tetragonal Y3Co4B4C3 (I4/mmm) by r2SCAN => plasma frequency 3.25 eV, rms Fermi velocity 3.31 ×10⁵ m/s, resistivity times mean free path 16.9 ×10⁻¹⁶ Ω m², lowest plasma frequency 1.50 eV, highest plasma frequency 3.84 eV, resistivity times mean free path along best axis 12.2 ×10⁻¹⁶ Ω m²
monoclinic C12H20N2O2S (P21) by HSE06 => theoretical least direct gap 5.45 eV, theoretical band gap with spin-orbit coupling 5.44 eV
tetragonal SrFeCoGe2 (I-4m2) by r2SCAN => electrons per atom (filled shells, Ge 4p) 3.4, band centre from the Fermi level (filled shells, Ge 4p) -2.83 eV
orthorhombic Cd2ZnSe2S (Cmc21) by r²SCAN+rVV10 => bulk over shear modulus 3.25, longitudinal sound speed 4.04 km/s, transverse sound speed 1.89 km/s, mean sound speed 2.13 km/s, Debye temperature 216 K, minimum lattice thermal conductivity 0.51 W/(m K)
triclinic C24H21F2NO3 (P1) by r²SCAN + SOC => valence spin splitting 0.00 meV, conduction spin splitting 0.00 meV
cubic MoMn4Zn (F-43m) by r2SCAN => unscreened plasma energy of free electrons 2.63 eV, lowest plasmon 16.53 eV, plasmonic quality −ε1/ε2 at 633 nm 0.05, sunlight absorbed by an opaque piece 36 %, daylight through a 10 nm film 13 %, mean interband ε2 from 800 to 2500 nm 53
monoclinic AuSe2O5 (C2/c) by r²SCAN+rVV10 shifted to the HSE06 gap => refractive index at long wavelengths 2.25, electronic permittivity 5.07, refractive index at 589 nm 3.09, birefringence at long wavelengths 0.357, birefringence at 589 nm 2.308, onset of direct absorption at 1 per μm 1.99 eV
tetragonal CrZn2Ga (P4/mmm) by r2SCAN => electrons per atom (filled shells, Ga 4p) 3.1, band centre from the Fermi level (filled shells, Ga 4p) -3.84 eV
HoNi2Si2 (I4/mmm) by r2SCAN => unscreened plasma energy of free electrons 5.13 eV, least unscreened plasma energy over polarisations 4.62 eV, lowest plasmon 17.13 eV, plasmonic quality −ε1/ε2 at 633 nm 0.18, sunlight absorbed by an opaque piece 42 %, daylight through a 10 nm film 43 %
C17H17ClN2O2 (Pc) by HSE06 => theoretical least direct gap 3.08 eV, theoretical band gap with spin-orbit coupling 3.05 eV
Sr3TiTa2O9 (C2/m) by r²SCAN+U => states at the Fermi level 0.14 per eV per atom
triclinic Rh2Ga13 (P-1) by r2SCAN => electrons per atom (filled shells, Rh 4d) 8.4, band centre from the Fermi level (filled shells, Rh 4d) -3.18 eV, electrons per atom (filled shells, Ga 4s) 1.1, band centre from the Fermi level (filled shells, Ga 4s) -6.23 eV, electrons per atom (filled shells, Ga 4p) 1.9, band centre from the Fermi level (filled shells, Ga 4p) -4.19 eV
orthorhombic Sr2IrC (Immm) by r²SCAN+rVV10 => plasma frequency 4.28 eV, rms Fermi velocity 6.31 ×10⁵ m/s, resistivity times mean free path 17.8 ×10⁻¹⁶ Ω m², lowest plasma frequency 2.12 eV, highest plasma frequency 6.70 eV, resistivity times mean free path along best axis 7.62 ×10⁻¹⁶ Ω m²
trigonal KAgPuCl6 (P-31c) by r²SCAN+rVV10 => energy above hull 25 meV/atom, cohesive energy 3.59 eV/atom, density 3.71 g/cm³, formation energy with spin-orbit coupling -1.867 eV/atom
BaSrSn2 (Pmc21) by r2SCAN => electrons per atom (filled shells, Ba 5p) 6.0, band centre from the Fermi level (filled shells, Ba 5p) -14.19 eV, electrons per atom (filled shells, Sn 5s) 1.6, band centre from the Fermi level (filled shells, Sn 5s) -7.29 eV, electrons per atom (filled shells, Sn 5p) 3.6, band centre from the Fermi level (filled shells, Sn 5p) -2.01 eV
UReB4 (Pbam) by r2SCAN => states at the Fermi level per eV per atom of its element (U 6d) 0.16, states at the Fermi level per eV per atom of its element (U 5f) 1.50, states at the Fermi level per eV per atom of its element (Re 5d) 0.29, states at the Fermi level per eV per atom of its element (B 2p) 0.056
orthorhombic Pu2Au3Al4Si2 (Cmmm) by r2SCAN => electrons per atom (filled shells, Pu 6d) 2.5, band centre from the Fermi level (filled shells, Pu 6d) -3.08 eV, electrons per atom (filled shells, Pu 5f) 5.4, band centre from the Fermi level (filled shells, Pu 5f) -1.12 eV, electrons per atom (filled shells, Au 5d) 9.5, band centre from the Fermi level (filled shells, Au 5d) -6.04 eV
orthorhombic VSbSe3 (Pnma) by r²SCAN+rVV10 shifted to the HSE06 gap => refractive index at 589 nm (along a) 3.77, refractive index at 589 nm (along b) 4.14, refractive index at 589 nm (along c) 3.94
tetragonal YbRh2SiP (I4mm) by r2SCAN => unscreened plasma energy of free electrons 3.43 eV, least unscreened plasma energy over polarisations 3.14 eV, lowest plasmon 17.11 eV, plasmonic quality −ε1/ε2 at 633 nm 0.18, sunlight absorbed by an opaque piece 44 %, daylight through a 10 nm film 31 %
AuVS2 (P63/mmc) by r2SCAN => electron mass (in the ab plane) 0.71 m_e, electron mass (along c) 0.22 m_e
monoclinic Sr2SiSe4 (P21/m) by r²SCAN+rVV10 => nearest neighbours (Si–Se) 2.26 Å, nearest neighbours (Sr–Se) 3.08 Å
cubic WNi4Ru (F-43m) by r2SCAN => states at the Fermi level per eV per atom of its element (W 5d) 0.50, states at the Fermi level per eV per atom of its element (Ni 3d) 0.38, states at the Fermi level per eV per atom of its element (Ru 4d) 0.56
tetragonal Co2Pt3Cu (P4/mmm) by r2SCAN => theoretical band gap with spin-orbit coupling 0.00 eV
monoclinic LiBiI4 (P2/m) by r²SCAN+rVV10 => shear modulus 7.8 GPa, Young's modulus 19.9 GPa, Poisson ratio 0.27, density 5.35 g/cm³, hydrostatic bulk modulus 14.3 GPa, universal anisotropy index 1.0
orthorhombic CaGa4Al2 (Cmcm) by r2SCAN => colour CIELAB (L*) 85, colour CIELAB (a*) -3, colour CIELAB (b*) 3, colour CIELAB (C*) 4
monoclinic Ti3Ni7As4 (C2/m) by r2SCAN => states at the Fermi level 0.57 per eV per atom
orthorhombic USn2Se4 (Pbam) by r²SCAN+rVV10 => electrons per atom (filled shells, U 6d) 2.3, electrons per atom (filled shells, U 5f) 2.9, band centre from the valence band top (filled shells, U 5f) -0.84 eV, electrons per atom (filled shells, Sn 5s) 1.8, band centre from the valence band top (filled shells, Sn 5s) -5.91 eV, electrons per atom (filled shells, Sn 5p) 1.7
trigonal KLaPuBr6 (P-31c) by r²SCAN+U => volume 40 Å³ per atom
orthorhombic Mn3Ir (Cmcm) by r2SCAN => log moment slope with log volume 0.69, hydrostatic bulk modulus 138 GPa
triclinic V5O12 (P1) by r²SCAN+U => nearest neighbours (V–O) 1.63 Å
rhombohedral NiTi3S6 (R-3) by r2SCAN => mean spins with what they induce (Ni) 0.73 μB
Ca3ZrZn4 (P4/mmm) by r2SCAN => volume 22 Å³ per atom